First-principles data

Formula	Symmetry	Case	expt.	Theory	Remark	Result
hexagonal RaTaS3	P63/mmc	-	-	r²SCAN+rVV10	-	shear modulus 23 GPa; Young's modulus 61 GPa
α-bismuth tetratitanate	-	Sn_Bi center	-	the study of a defect (r²SCAN, against HSE06's band edges)	-	defect's formation energy in mid-gap, under the growth that favours it 1.41 eV
rhombohedral Na2Ta4O11	R-3c	V_O[0] center	-	r2SCAN	-	change of the net moment by a vacancy 0.00 μB
ZrGaGe	Cmcm	-	-	r2SCAN	-	density 7.11 g/cm³; energy above competing phases 35 meV/atom; cohesive energy 4.74 eV/atom; states at Fermi level 0.40 per eV per atom
rock-salt CdS	Fm-3m	interstitial Be	-	r2SCAN	sensitive to the k-mesh, may include the filling of a band	binding energy of one added Be atom -0.48 eV
triclinic Hf2ON2	P1	C_i center	-	r²SCAN, against HSE06's band edges	-	defect's donor level, below the conduction-band bottom 0.86 eV; defect's deepest level, from the nearer band edge 1.44 eV
monoclinic SbS2	C2/m	-	-	an optimally tuned hybrid (PBE-based, with a spin-orbit correction)	-	computed excess of the least direct gap over the band gap, by the optimally tuned hybrid 0.29 eV
Nb3Te4	P63/m	(10-10) surface	-	r2SCAN	-	adsorption energy of H less that of N by r2SCAN 0.974 eV
orthorhombic lanthanum vanadite	-	bands: r2scan, kelvin: 600	-	r²SCAN+DMFT on the frontier bands at 600 K, paramagnetic	-	paramagnet's lasting local moment along one axis by DMFT on the frontier bands 2 μB
LiCN	Pnma	(100) surface	-	r2SCAN	-	surface energy 0.22 J/m2
Mn3Ni	Pmm2	-	-	r2SCAN	-	bulk modulus 106 GPa
Sr3Ga2O6	P1	-	-	r²SCAN+rVV10	-	density 4.71 g/cm³; energy above competing phases 45 meV/atom; cohesive energy 5.31 eV/atom
tetragonal KNaO (001) surface	P4/nmm	-	-	r2SCAN	-	surface energy 0.36 J/m2
orthorhombic lead sulfide	Cmcm	Mg_i center	-	a hydrogen-like model (on r²SCAN+rVV10's band mass)	a hydrogen-like estimate	defect's donor level, below the conduction-band bottom 0.00 eV; defect's deepest level, from the nearer band edge 0.00 eV
CuCd2InS4	I-42m	-	-	r2SCAN	no self-trapped carrier was found	hole self-trapping energy 0.00 eV
monoclinic Sc2Ti3O9	C2/m	-	-	r²SCAN+rVV10	-	density 3.89 g/cm³; energy above competing phases 231 meV/atom; cohesive energy 6.83 eV/atom
orthorhombic CaGe2O5	Pbam	-	CaGe2O5 (phase not stated): density 4.86 g/cm³	r2SCAN	-	density 5.08 g/cm³; energy above competing phases -12 meV/atom; cohesive energy 5.29 eV/atom
antifluorite Li2Se	Fm-3m	-	density 2.91 g/cm³, cohesive energy 3.34 eV per atom (heats of formation)	r²SCAN+rVV10	-	density 2.91 g/cm³; energy above competing phases -328 meV/atom; cohesive energy 3.40 eV/atom
HoNi5Si2	Immm	-	-	r2SCAN	4f moments left out	net magnetic moment 0.00 μB/atom
Ag40SnSi7O32	Cm	-	-	HSEsol	-	computed band gap with spin-orbit coupling 1.54 eV; density 7.65 g/cm³; energy above competing phases 33 meV/atom
monoclinic Hf2TaC2	C2/c	Br_i center	-	r2SCAN	-	binding energy of one added Br atom -1.63 eV; volume that one added Br atom takes up 16.8 Å³; change of the cell's net moment with one Br atom added 0.00 μB
tetragonal Ta4MoC4	I4/m	-	-	r2SCAN	-	formation energy -0.62 eV/atom
triclinic Hf7Ru(P2O7)8	P1	-	-	r2SCAN	the magnetic order is undecided	net magnetic moment 0.03 μB/atom
tetragonal KMoN2 (301) surface	I-42d	-	-	r2SCAN	-	surface energy 0.68 J/m2